Computed values

Calculations on GeN4SiSn [I212121, no. 24] with SevenNet-l3i5 (machine-learned potential) yield an energy of formation of -0.2 eV per atom.

With r2SCAN meta-GGA, we obtain for ordered Ga0.2Al0.8Sb [R3m, no. 160] an energy of formation of -0.3 eV per atom.

Calculations on AuCoZr4 [I422, no. 97] with MACE-MPA-0 (machine-learned potential) yield an energy of formation of -0.3 eV per atom.

Calculations on AgBr6InRb2 [Fm-3m, no. 225] with revPBE+D3(BJ) yield an energy of formation of -1.4 eV per atom.

With MACE-MPA-0+D3(BJ) (machine-learned potential), we obtain for LaSO [Cmce] an energy of formation of -2.9 eV per atom.

Calculations on Al4As3F3 [Cm, no. 8] with DFT (PBE) yield an energy of formation of -1.5 eV per atom.

With PET-OMat-S+D3(BJ) (machine-learned potential), we obtain for a sheet of Ga2TeSe [P3m1] (1 layer) an energy of formation of -0.3 eV per atom.

With r2SCAN meta-GGA, we obtain for Si2C (disilicon carbide) [Fd-3m, no. 227] an energy of formation of 0.8 eV per atom.

With DFT (PBE), we obtain for InMo3 [Fm-3m] an energy of formation of 0.4 eV per atom.

Calculations on Ag2CuI4Na [P-42m, no. 111] with PET-MAD-S 1.6 (machine-learned potential) yield an energy of formation of -0.7 eV per atom.

Calculations on Ca2IN [R-3m, no. 166] with DFT (PBEsol) yield an energy of formation of -1.4 eV per atom.

With DFT (PBE), we obtain for CHf3N2 [Immm, no. 71] an energy of formation of -1.6 eV per atom.

Calculations on SnPbSi2S6 [R3] with DFT (PBE) (remark: doubtful: it includes the strain energy of another functional's geometry) yield an energy of formation of -0.4 eV per atom.

Calculations on pyrochlore lanthanum dititanate [Fd-3m, no. 227] with r2SCAN meta-GGA (remark: doubtful: it includes the strain energy of another functional's geometry) yield an energy of formation of -3.6 eV per atom.

With r2SCAN+rVV10, we obtain for Al5As2N3 [I-4m2, no. 119] (remark: doubtful: it includes the strain energy of another functional's geometry) an energy of formation of -0.9 eV per atom.

With DFT (PBE), we obtain for CaFe2P2 [I4/mmm, no. 139] an energy of formation of -0.9 eV per atom.

Calculations on AgC2KMo2 [P-6m2, no. 187] with DFT (PBEsol) yield an energy of formation of 0.5 eV per atom.

Calculations on CN5Zr6 [C2/m, no. 12] with PET-MAD-S 1.6 (machine-learned potential) yield an energy of formation of -1.9 eV per atom.

Calculations on InPb4Te5 [I4/mmm, no. 139] with PET-MAD-S 1.6 (machine-learned potential) yield an energy of formation of -0.5 eV per atom.

With DFT-LDA, we obtain for Hf4Sn3 [P6/mmm, no. 191] (remark: doubtful: it includes the strain energy of another functional's geometry) an energy of formation of -0.1 eV per atom.

With DFT (PBEsol), we obtain for Co5Fe [Cm, no. 8] an energy of formation of 0.0 eV per atom.

Calculations on AuVZn2 [P4/mmm, no. 123] with DFT (PBE) (remark: doubtful: it includes the strain energy of another functional's geometry) yield an energy of formation of 0.0 eV per atom.

Calculations on Pd4Pt2Si3 [Amm2, no. 38] with SevenNet-l3i5 (machine-learned potential) yield an energy of formation of -0.7 eV per atom.

With LAK, we obtain for HgSeTeZn [P3m1, no. 156] (remark: doubtful: it includes the strain energy of another functional's geometry) an energy of formation of -0.4 eV per atom.

With DFT (PBE), we obtain for Fe8SSeTe6 [Amm2, no. 38] (remark: doubtful) an energy of formation of -0.1 eV per atom.

With DFT-LDA, we obtain for a sheet of CdBiO2Cl [P21/m] (1 layer) an energy of formation of -1.1 eV per atom.

With DFT (PBE), we obtain for MnFeSe2 [P-3m1] an energy of formation of -0.2 eV per atom.

With r2SCAN meta-GGA, we obtain for Pb2STe [Cm] an energy of formation of -0.6 eV per atom.

Calculations on Pd2GeSi [Pmc21] with RPBE yield an energy of formation of -0.4 eV per atom.

Calculations on K8SbP5 [Amm2] with r2SCAN+D3(BJ) (remark: doubtful: it includes the strain energy of another functional's geometry) yield an energy of formation of -0.5 eV per atom.

Calculations on Al8Mn4Zr [I4/mmm, no. 139] with TPSS (remark: doubtful: it includes the strain energy of another functional's geometry) yield an energy of formation of -0.4 eV per atom.

With DFT (PBE), we obtain for GeMg6SiSn [Imm2, no. 44] an energy of formation of -0.2 eV per atom.